First-principles data

HfPt4S2Se8 (space group P-3m1) by HSE06+D3(BJ) -> calculated largest eigenvalue gap in the neighborhood of the Fermi level 0.550 eV, calculated HOMO-LUMO energy gap ΔE_HL 0.550 eV
Br3ClPdTl2 (space group Amm2) by HSE06 hybrid DFT (remark: doubtful) -> calculated largest eigenvalue gap in the neighborhood of the Fermi level 1.760 eV
MgS5SeZn5 (space group P3m1), neutral selenium vacancy (V_{Se}), 48 atoms/cell by DFT (PBEsol) -> calculated largest eigenvalue gap in the neighborhood of the Fermi level 1.288 eV, calculated HOMO-LUMO energy gap ΔE_HL 1.288 eV
Pd2PtSe3Te3, 2D sheet by GAM -> calculated largest eigenvalue gap in the neighborhood of the Fermi level 0.511 eV, calculated HOMO-LUMO energy gap ΔE_HL 0.511 eV
Br6NaRb2Rh (space group P-3m1) by HSE06 hybrid DFT -> calculated largest eigenvalue gap in the neighborhood of the Fermi level 3.039 eV, calculated HOMO-LUMO energy gap ΔE_HL 3.039 eV
B2CaS4 (space group Cc), neutral sulfur vacancy (V_{S}) (site 4 of 4), 42 atoms/cell by DD-RSH-CAM -> calculated largest eigenvalue gap in the neighborhood of the Fermi level 3.947 eV, calculated HOMO-LUMO energy gap ΔE_HL 3.947 eV
double perovskite Ba2CdO6W (space group Fm-3m), neutral barium vacancy (V_{Ba}), 30 atoms/cell by r2SCAN meta-GGA -> calculated largest eigenvalue gap in the neighborhood of the Fermi level 3.326 eV, calculated HOMO-LUMO energy gap ΔE_HL 0.000 eV
MgZnGa4O8 (space group R3m) by DD-r2SCANH -> calculated largest eigenvalue gap in the neighborhood of the Fermi level 5.317 eV, calculated HOMO-LUMO energy gap ΔE_HL 5.317 eV; vs measured: Zn0.5Mg0.5Ga2O4 (alloy, spinel, Fd-3m): optical gap 4.75 eV (single crystal, 298 K, direct, from α² extrapolation, optical absorption)
Al3Ga2InP6 (space group P-4m2), lead atom occupying a gallium lattice site (Pb_{Ga}), 1 of 4 replaced by HSE06 hybrid DFT -> calculated largest eigenvalue gap in the neighborhood of the Fermi level 0.906 eV, calculated HOMO-LUMO energy gap ΔE_HL 0.000 eV
Cr2O4Ti (space group Fddd) by HSE06 hybrid DFT -> calculated largest eigenvalue gap in the neighborhood of the Fermi level 2.939 eV, calculated HOMO-LUMO energy gap ΔE_HL 2.939 eV, largest atomic spin magnetic moment 3.169 μ_B
BGa3InP5 (space group R3m) by HSE06 hybrid DFT -> calculated largest eigenvalue gap in the neighborhood of the Fermi level 0.893 eV, calculated HOMO-LUMO energy gap ΔE_HL 0.893 eV
ZrO2 (space group Pca21), Cd substituting for Zr, 25% Cd by DD-r2SCANH -> calculated largest eigenvalue gap in the neighborhood of the Fermi level 2.999 eV, net μ_spin per cell 2 μ_B, largest atomic spin magnetic moment 0.675 μ_B; vs measured: undoped ZrO2 (phase not stated): band gap 5.6 eV (nominal reported gap)